First-principles data

At the r2SCAN-D4/SMD//B3LYP-D4 level, the Si–Ge bond-breaking reaction of water with Si(GeH3)(OH)2-GeH3 (a cluster mimicking SiGe) promoted by aqueous ethane-1,2-diamine (3 additional explicit water molecules, 1 M etchant, associative mechanism) (remark: this method missed its lab check; ωB97M-V's barriers for Ge and SiGe are far above those from measured etch rates) shows a Gibbs energy of activation at 25 °C taken as the largest increase from the reactants or any preceding minimum of 39.0 kJ/mol and a per-bond log10 TST rate (rate in s⁻¹) for 1 M etchant at T = 25 °C of 6.0.

According to ωB97M-V/SMD//B3LYP-D4, the Si–O bond-breaking reaction in the etching of SiO2 by aqueous OH⁻ with N(CH3)4⁺, modeled by the Si(OH)2F-OSiH3 cluster (with 3 extra waters treated explicitly, 1 mol L⁻¹ preassembled etchant, via an associative path other than the lowest path identified) (remark: this method missed its lab check) has a Gibbs energy of activation at 25 °C taken as the largest increase from the reactants or any preceding minimum of 59.4 kJ/mol.